DFT results

When a (100) film of HfWO4 (about 10 Å thick ({110} on the underlying tetragonal axes)) is calculated with r²SCAN, the DOS near EF (about ±0.2 eV) is 0.463 states/eV per atom.
When a (100) slab of tetragonal NbScSi [P4/nmm] (film thickness 5.8 Å) is calculated with GGA-PBEsol (remark: doubtful), the DOS near EF (about ±0.2 eV) is 1.233 states/eV per atom.
We ran v2-sregTM on a (100) film of SnZn2Sc2 (ca. 10 Å thick, in the ordered crystal's own setting, outermost Sc sites occupied by Y) and found that its DOS near EF (about ±0.2 eV) is 0.677 states/eV per atom.
We ran rVV10 on a sheet of tetragonal FeMnS2 [P-4m2] (4 layers thick) (remark: doubtful: the average over energy may be far from the value at the Fermi level itself, and can even change the other way) and found that its DOS near EF (about ±0.2 eV) is 0.642 states/eV per atom.
We ran HSE on a (11-20) film of TlVF2 (ca. 10 Å thick, in the ordered crystal's own setting, outermost Tl sites occupied by In) and found that its DOS near EF (about ±0.2 eV) is 0.122 states/eV per atom, its DOS spin polarization near EF is 8.53 % and its maximum local spin moment is 2.424 Bohr magnetons.
We ran TM on a (010) slab of orthorhombic PdMo2Hf3 [Cmmm] (film thickness 20.6 Å) and found that its DOS near EF (about ±0.2 eV) is 1.030 states/eV per atom.
When a (110) slab of orthorhombic Zr3CAs [Cmcm] (film thickness 13.3 Å) is calculated with HSE, the DOS near EF (about ±0.2 eV) is 0.452 states/eV per atom.
We ran r²SCAN on a (11-20) slab of rhombohedral InPdPtLa [R3m] (film thickness 6.9 Å) and found that its DOS near EF (about ±0.2 eV) is 0.610 states/eV per atom.